Ag3Sn (R-3m) by r²SCAN → calculated E_g 0.00 eV; vs lab value: Ag3Sn (Pmmn): band gap = 0 eV (a metal, no gap)
AgBiPCl (R3m) by r²SCAN+D3(BJ) → harmonic mean of the directional hole effective masses 0.520 m_0
C6Ti5W (C2/m) by r²SCAN → density of states within about 0.4 eV of the Fermi energy 0.249 states/eV per atom
AgCoFe2 (Pmmm) by PBE → density of states within about 0.2 eV of the Fermi energy 0.721 states/eV per atom, mean carrier speed at the Fermi energy 3.176 10⁵ m/s, spin polarisation in the vicinity of the Fermi level -56.75 %, highest spin magnetic moment among all atomic sites 2.688 Bohr magnetons, isotropic shear modulus μ (Hill approximation) 42.91 GPa, Hill-averaged Young's modulus 116.3 GPa
Al5Ni (Cmmm) by EAM (force field) → cell volume per atom 14.6 Å^3/atom
ordered Sb2S1.5Te1.5 (C2/m), two-dimensional crystal, 2L by PBE+D3(BJ) → ⟨d_NN⟩ 2.795 Å, height difference Δz between the highest and lowest atoms 16.80 Å, average layer spacing d_avg 9.627 Å
LiS6Ti3 (P-3m1) by PBE+D3(BJ) → a-axis lattice constant 3.364 Å, lattice constant c 17.15 Å
F2K4Se2Sr (P4/mmm), Sb substituting for Se (SbSe) (4-fold site), 12.5% Sb substitution by B3LYP (remark: doubtful) → calculated widest band gap in the vicinity of the Fermi level 1.577 eV
O8Sn3V (Immm) by PBEsol → highest spin magnetic moment among all atomic sites 0.958 Bohr magnetons
alpha-cristobalite-like CO2 (P41212), (100) surface, 8.0 Å film by PBE (remark: doubtful: it includes the strain energy of another functional's geometry) → surface formation energy 0.24 J m⁻²
SrCuSb (P63/mmc), (11-20) surface, 6.7 Å film by r²SCAN (remark: doubtful: it includes the strain energy of another functional's geometry) → surface formation energy 0.90 J m⁻²
ClCrO, neutral Cl monovacancy (VCl) in a sheet, 24-atom supercell by LDA → calculated widest band gap in the vicinity of the Fermi level 0.493 eV, calculated energy gap between occupied and unoccupied states 0.493 eV
Ag4SSe (Amm2), As substituting for S, 1 in 4 by PBE → substitution energy E_sub 1.06 eV
InN5Sc2Y2 (I4mm), (110) face, 4.7 Å slab by PBEsol → IP 3.21 eV
SSe5W3, Br substituting for Se (BrSe) (site 2 of 3) in a sheet, 1 in every 20 substituted by PET-OMat-S (machine-learned potential) → substitution energy E_sub 0.93 eV
C2SiTa (R3m), (11-20) face, 9.6 Å slab by rev-vdW-DF2 → density of states within about 0.2 eV of the Fermi energy 0.269 states/eV per atom
beta-O7Si2Y2 (C2/m) by PBE (remark: doubtful: it includes the strain energy of another functional's geometry) → formation enthalpy -3.26 eV/atom
alpha-B, neutral Li at an interstitial site (Li(i)), 48-atom cell, μ_i = μ_i(pure element) by PBEsol → formation enthalpy 0.56 eV
AlAs5Ga2In2 (R3m), neutral In on the As site (InAs) (next to 1 Al and 3 In), 40-atom cell, μ_i = μ_i(pure element) by PBE+D3(BJ) (remark: doubtful: it includes the strain energy of another functional's geometry) → formation enthalpy 2.20 eV
Cs6F2STe (Fm-3m) by r²SCAN+D4 → bulk modulus B_0 20 GPa
Ba2BiSbO4Cl2 (Amm2) by WC (remark: doubtful) → harmonic mean of the directional hole effective masses 3.579 m_0
Al2GaInSb4 (Cm), (010) face, 11.0 Å slab by LAK (remark: doubtful: it includes the strain energy of another functional's geometry) → surface formation energy 0.56 J m⁻²
ordered CdS0.5Te0.5 (P3m1), neutral H at an interstitial site (H(i)), 36-atom cell, μ_i = μ_i(pure element) by PBE+D4 (remark: doubtful: it includes the strain energy of another functional's geometry) → formation enthalpy 1.68 eV
WMo4C5 (Amm2), neutral W-on-Mo antisite (site 2 of 2), 30-atom cell, from the pure elements by SevenNet-l3i5 (machine-learned potential) → formation enthalpy -0.08 eV
AuCo (P4/mmm), (110) face, 5.9 Å slab by r²SCAN → net magnetic moment μ 1.04 μB per atom
chalcopyrite CuInTe2, (110) face, 8.7 Å slab by LDA → conduction band minimum below the vacuum level 4.11 eV
C3N3Nb2Zr4 (Pm) by PBE → density of states within about 0.4 eV of the Fermi energy 0.287 states/eV per atom
Cr2In (I4/mmm) by PBEsol → cell volume per atom 14.1 Å^3/atom
AlCu2GaO4 (P-3m1), neutral native O interstitial (O(i)), 32-atom supercell by PBEsol → displacement d_max of the most displaced host atom 0.182 Å
AsGa3N2 (Imm2), (100) face, 3.4 Å slab by LDA (remark: doubtful: it includes the strain energy of another functional's geometry) → surface formation energy 0.80 J m⁻²
N2OSi2, slab model of the (110) surface, ≈14 Å thick, N → Sb substitution at the outermost N sites by LDA → ⟨d_NN⟩ 1.716 Å, height difference Δz between the highest and lowest atoms 14.62 Å, distance from a substituted site to the nearest host atom in the film 2.535 Å
In4Se3S (P3m1), neutral In vacancy (site 2 of 4), 32-atom cell, from the pure elements by MACE-MPA-0+D3(BJ) (machine-learned potential) → formation enthalpy 2.11 eV